{"formula": "WS2, doped with 10^20.4 cm⁻³ Nb, grown at 950 °C with anion share 0.65", "xc": "VASP (PBEsol)", "remark": "an upper limit", "log₁₀(compensating charge density/cm⁻³)": 12}